{"formula": "Ru(0001) surface step (CH3)2NNH2(a) → CH3N(CH2)NH2(a) + H(a) (1.9 MeCp/nm² preadsorbed)", "case": "supercell area of 1.59 nm²", "xc": "harmonic transition-state theory on rev-vdW-DF2", "remark": "this method missed its lab check on clean surfaces' barriers; any barrier to entering the layer is left out; may be too fast, as any rise to the separated fragments isn't counted", "log₁₀ of the reaction probability per gas-surface collision at 300 °C, without blocking by the layer": 0.0}
{"formula": "the reaction Ti(N(CH3)2)2Cl2* → Ti(N(CH3)2)Cl2* + N(CH3)2* on Si-terminated C54-TiSi2(111) precovered with 8.8 Si per nm²", "case": "1.36 nm² cell", "xc": "harmonic transition-state theory on RPBE//rev-vdW-DF2", "remark": "DFT didn't follow the whole path; may be too fast, as any rise to the separated fragments isn't counted", "log10 of the reactive sticking probability at 300 °C": -18.4}
{"formula": "dissociation of adsorbed SiH3CH3 into adsorbed SiH2CH3 and H on F-covered, Si-terminated tetragonal WSi2(112) (16.9 F nm⁻²)", "case": "supercell area of 1.24 nm²", "xc": "harmonic transition-state theory on RPBE//rev-vdW-DF2", "remark": "the layer has a lower arrangement that the search missed; the surface itself rearranges; counts from the reactant's rearranged layer; the top may be too high, as its layer is in a higher form than the reactant's; may include a further rebuilding of the surface", "log₁₀ of the reaction probability per gas-surface collision at 300 °C, without blocking by the layer": -26.6}
{"formula": "splitting of surface-bound (CH3)3CNH2 into surface-bound (CH3)3CNH and H on the molybdenum (110) surface already carrying 2.3 cyclopentadienyl ligands per square nanometer", "case": "supercell area of 1.75 nm²", "xc": "harmonic transition-state theory on RPBE//rev-vdW-DF2", "remark": "any barrier to entering the layer is left out; may be too fast, as any rise to the separated fragments isn't counted", "log₁₀ of the reaction probability per gas-surface collision at 300 °C, without blocking by the layer": -16.0}
{"formula": "reaction Co(tmeda)Cl2* → Co(CH3N(CH3)CH2CHN(CH3)CH3)Cl2* + H* on Si-terminated CoSi2(111) precovered with 8.1 Cl per nm²", "case": "1.49 nm² cell, tmeda: tetramethylethylenediamine", "xc": "harmonic transition-state theory on RPBE//rev-vdW-DF2", "remark": "the barrier may be far too high, as the path may not begin at the reactant's lowest pose; the surface itself rearranges; may be too fast, as any rise to the separated fragments isn't counted", "log₁₀ of the reaction probability per gas-surface collision at 300 °C, without blocking by the layer": -33.1}
{"formula": "the reaction RhCl(PF3)2* → RhCl(PF3)* + PF3* on Rh(111) precovered with 15.9 Zn per nm²", "case": "1.57 nm² cell", "xc": "harmonic transition-state theory on RPBE//rev-vdW-DF2", "remark": "no saddle was found on the path; may be too fast, as any rise to the separated fragments isn't counted", "log10 of the reactive sticking probability at 300 °C": -1.4}
{"formula": "splitting of surface-bound HCOOH into surface-bound HCOO and H on the iridium (111) surface already carrying 1.9 cyclopentadienyl ligands per square nanometer", "case": "supercell area of 1.61 nm²", "xc": "harmonic transition-state theory on rev-vdW-DF2", "remark": "this method missed its lab check on clean surfaces' barriers; the layer has a lower arrangement that the search missed; any barrier to entering the layer is left out", "log₁₀ of the reaction probability per gas-surface collision at 300 °C, without blocking by the layer": 0.0}
{"formula": "Si3H8* dissociation to SiH3SiHSiH3* + H* on the (10-12) face of Si-terminated TaSi2 carrying 3.9 N(CH3)2 per nm²", "case": "supercell area of 1.53 nm²", "xc": "harmonic transition-state theory on r2SCAN+rVV10//rev-vdW-DF2", "remark": "the same calculation in rev-vdW-DF2 missed its lab check on clean surfaces' barriers; the saddle has no imaginary mode on a rigid slab; the layer rearranges into a higher form than its reference, and a lower one may exist; the saddle is mainly another motion than the bond's breaking", "log₁₀ of the reaction probability per gas-surface collision at 300 °C, without blocking by the layer": -9.7}